Calculated properties

Q: What does r²SCAN+D4 give for FeV3S4Cl4 in Cc?
A: The shear elastic modulus is 16 GPa and the E-modulus is 42 GPa.

Q: What does r²SCAN give for Mn4Al3Si5 in P4mm?
A: The shear elastic modulus is 72 GPa and the E-modulus is 178 GPa.